{"formula": "formation of MoONCl* and Cl* from MoONCl2* on the Mo/N-terminated β-Mo2N(001) slab", "xc": "optB88-vdW//rev-vdW-DF2", "remark": "the same calculation in rev-vdW-DF2 missed its lab check", "activation energy from the adsorbed reactant [eV]": 0.13}
{"formula": "the reaction CH2C(C)CC* → CH2CCC* + C* on Ru(0001)", "xc": "RPBE//rev-vdW-DF2", "activation energy from the adsorbed reactant [eV]": 1.09}
{"formula": "the reaction Co(tmeda)* → Co(CH3N(CH2)CH2CH2N(CH3)CH3)* + H* on Co/Si-terminated CoSi(100)", "case": "tmeda: tetramethylethylenediamine", "xc": "RPBE//rev-vdW-DF2", "activation energy from the adsorbed reactant [eV]": 0.72}
{"formula": "the reaction Al(acac)(CH3)* → Al(CH3)* + acac* on Co(0001)", "case": "acac: acetylacetonate", "xc": "rev-vdW-DF2", "remark": "this method missed its lab check", "activation energy from the adsorbed reactant [eV]": 0.99}
{"formula": "dissociation of adsorbed Rh(acac)3 into adsorbed Rh(acac)2 and adsorbed acac on Rh(111)", "case": "acac: acetylacetonate", "xc": "optB88-vdW//rev-vdW-DF2", "remark": "the same calculation in rev-vdW-DF2 missed its lab check; only an estimate, as no saddle converged", "activation energy from the adsorbed reactant [eV]": 0.77, "TS energy vs. gas-phase reactant [eV]": -1.75}
{"formula": "the reaction SiI2N(CH3)2* → N(CH3)2* + SiI2* on Si-terminated TiSi(210) (axes b < c < a)", "xc": "RPBE//rev-vdW-DF2", "remark": "the barrier may be too low, as DFT didn't follow the whole path", "activation energy from the adsorbed reactant [eV]": 1.46}
{"formula": "surface dissociation step CH2CC* + * → CHCC* + H* on Al/Ni-terminated NiAl(110)", "xc": "rev-vdW-DF2", "remark": "this method missed its lab check", "activation energy from the adsorbed reactant [eV]": 1.28}
{"formula": "decomposition of adsorbed CH2OH to adsorbed CH2 and adsorbed OH on the Mo(111) surface", "xc": "RPBE//rev-vdW-DF2", "activation energy from the adsorbed reactant [eV]": 0.35}